Computed values

Au₂Ag (space group Cmcm, no. 63) by PET-OMAD-S (machine-learned potential) -> V/N 17 Å³ per atom
Sc6PtSeS (space group P-6) by DFT-r2SCAN -> V/N 20 Å³ per atom
Sc₄AsTeSe₃ (space group Cm, no. 8) by DFT-r2SCAN -> V/N 24 Å³ per atom
CaY₂TiP₄ (space group P2/m, no. 10) by PET-OMAD-S (machine-learned potential) -> V/N 20 Å³ per atom
Pt₆NiZn₂ (space group Fmmm, no. 69) by PET-OMat-S (machine-learned potential) -> V/N 15 Å³ per atom
As₃S₂ (space group C2/m, no. 12) by rev-vdW-DF2 -> V/N 20 Å³ per atom
HfP₂O₆F₂ (space group P-3m1, no. 164) by r2SCAN+D3(BJ)-ATM -> V/N 14 Å³ per atom
Hf₃Ge₂ (space group P4/mbm, no. 127) by DFT-r2SCAN -> V/N 19 Å³ per atom
Cs2PbCl2I2 (space group I4/mmm) by BEEF-vdW -> V/N 48 Å³ per atom
Ba2SiTe4 (space group Ama2) by DFT-PBEsol -> V/N 37 Å³ per atom
Ca₂PdAl₃ (space group P6₃/mmc, no. 194) by DFT-r2SCAN -> V/N 20 Å³ per atom
TiNb₃C₂P₂ (space group P3m1, no. 156) by DFT-r2SCAN -> V/N 13 Å³ per atom